DFT results

ligand exchange [Au(H2O)2]⁺ + C2H8N2 → [Au(C2H9N2)(OH)]⁺ + H2O in water, ligand, in any protonation state: ethylenediamine
functional: PBE0-D3(BJ)/SMD//B3LYP-D4 with 12 explicit outer waters
remark: the same calculation in ωB97M-V/SMD missed its lab check; the method's mean absolute error on like measurements is 2.2 log units; a structure keeps a stray imaginary mode
log10 of the association constant at 25 °C: 15.8

binding of C2H3O2⁻ to [Al(C2H3O2)2(H2O)4]⁺ in water to form [Al(C2H3O2)3(H2O)3] and H2O, ligand, in any protonation state: acetate
functional: ωB97M-V/SMD//B3LYP-D4 with 12 explicit outer waters plus a DLPNO-CCSD(T) correction found without them
remark: the same calculation in ωB97M-V/SMD missed its lab check; the method's mean absolute error on like measurements is 2.3 log units
log10 of the association constant at 25 °C: 0.0